Task: estimate the transition-state theory on optB88-vdW//r²SCAN+rVV10 result for the reaction C6H13S* → C6H13* + S* at a full inhibitor layer of hexanethiol (bound by HexSH → C6H13S* + ½ H2; 5.7 per nm²) on bare (0001) face of ruthenium (A = 1.57 nm² per cell) (remark: r2SCAN+rVV10 missed its lab check on layers' densities and losses; the products may lie far above their lowest places; with estimated vibrations).
Answer: log10(k_−1/s⁻¹) for the reverse step at 250 °C 9.6